First-principles data

SiO₂/Si₀.₇₅Ge₀.₂₅(110) strained to Si, Si dangling bond (backed by three Si, a centre of the Pb family) near the interface, 0.9 Å into the Si0.75Ge0.25 from interface 1, total charge 0, reaction: Si• + HCl → Si-Cl + H by r2SCAN+rVV10 (remark: one path at one site in one model; the released atom ends up bonded, not free; not checked against measurements) -> IS energy referenced to the separated reactants, neutral dangling bond and gas-phase HCl 0.56 eV, apparent activation energy relative to the separated neutral dangling bond and gas-phase HCl 0.74 eV, ΔE(∞), reactants and products each at infinite separation 0.50 eV
silicon dangling bond with two Si neighbors and one O neighbor, near the interface between Si(001) and Al₂O₃, 0.6 Å into the Si from interface 1, the upper (001) face of Si against Al2O3, total charge 0, reaction: Si• + HCl → Si-Cl + H by RPBE (remark: one path at one site in one model; the released atom ends up bonded, not free; not checked against measurements) -> IS energy referenced to the separated reactants, neutral dangling bond and gas-phase HCl 1.68 eV, ΔE(∞), reactants and products each at infinite separation 1.68 eV
near-interface dangling-bond defect on a Si atom bonded to three C atoms, in SiO₂ on the polar (0001)/(000-1) surfaces of 4H-SiC, 0.8 Å into the 4H-SiC from interface 1, the Si face, (0001), of 4H-SiC against SiO2, total charge 0, reaction: Si• + HCl → Si-Cl + H by r2SCAN meta-GGA (remark: one path at one site in one model; the released atom ends up bonded, not free; the reactants have a lower arrangement; not checked against measurements) -> IS energy referenced to the separated reactants, neutral dangling bond and gas-phase HCl 0.59 eV
near-interface Si dangling bond backed by three O, SiO₂ on Si₀.₅Ge₀.₅(001) strained to Si, 3.6 Å into the amorphous SiO2 from interface 2, total charge 0, reaction: Si• + HCl → Si-Cl + H by HSE06 hybrid DFT (remark: one path at one site in one model; an end point may not be fully relaxed; not checked against measurements) -> IS energy referenced to the separated reactants, neutral dangling bond and gas-phase HCl 0.11 eV, apparent activation energy relative to the separated neutral dangling bond and gas-phase HCl 0.51 eV, formation energy of the final state from the neutral dangling bond and gas-phase HCl -0.27 eV, ΔE(∞), reactants and products each at infinite separation -0.37 eV
near-interface Si dangling-bond defect backed by one Si and two O in SiO₂ on Si(001) (model 2), 0.9 Å into the amorphous SiO2 from interface 1, total charge 0, reaction: Si• + HCl → Si-Cl + H by HISS (remark: one path at one site in one model; not checked against measurements) -> IS energy referenced to the separated reactants, neutral dangling bond and gas-phase HCl 0.01 eV, formation energy of the final state from the neutral dangling bond and gas-phase HCl 0.18 eV, ΔE(∞), reactants and products each at infinite separation 0.16 eV
a Ga dangling bond (backed by three N) near the interface of SiO2 on the polar faces of GaN, 0.7 Å into the GaN from interface 1, the Ga face, (0001), of GaN against SiO2, total charge 0, reaction: among the atoms of Ga• + HCl, a step that breaks O-H and forms Ga-Cl by HISS (remark: one path at one site in one model; an end point may not be fully relaxed; not checked against measurements) -> IS energy referenced to the separated reactants, neutral dangling bond and gas-phase HCl -0.30 eV, ΔE(∞), reactants and products each at infinite separation 0.61 eV